First-principles data

monoclinic AlInSe5 (Cc) was studied in DFT-LDA, where its computed band gap E_g equals 1.2 eV.
monoclinic Mn3IrRhSe8 (Cm) was studied in GGA-PBEsol (remark: not the ground state), where its computed band gap E_g equals 0.0 eV.
monoclinic Au2InSb (Pm) was studied in r²SCAN, where its computed band gap E_g equals 0.0 eV.
Within r²SCAN, the (11-20) surface of NaIBr2 (P63/mmc) (11.5 Å film) is found to have a computed band gap E_g of 1.6 eV.
A (10-10) film of CoPd (about 9 Å thick ({211} on the underlying cubic axes), with Cu for the outermost Pd) was studied in r²SCAN, where its computed band gap E_g equals 0.0 eV.
Within HSE, MgZn2HgSSe3 (Pm) is found to have a computed band gap E_g of 1.7 eV.
A (001) slab of orthorhombic Ti2VSi6 (C222) (film thickness 6.5 Å) was studied in HSE, where its computed band gap E_g equals 0.0 eV.
A (110) slab of Heusler ScCu2Ga (film thickness 10.8 Å) was studied in WC, where its computed band gap E_g equals 0.0 eV.
Within PBEsol+DMFT, orthorhombic V2NbWTe8 (Pmm2) is found to have a computed band gap E_g of 0.0 eV.
Within optB88-vdW, a (100) slab of monoclinic ZrNbNiSi2 (C2/m) (film thickness 8.7 Å) is found to have a computed band gap E_g of 0.0 eV.
Within GW (G0W0@r2SCAN), the (010) surface of ZnInNO (Pmc21) (11.6 Å film) is found to have a computed band gap E_g of 1.2 eV.
Within vdW-DF-cx, orthorhombic TiVN (Cmmm) is found to have a computed band gap E_g of 0.0 eV.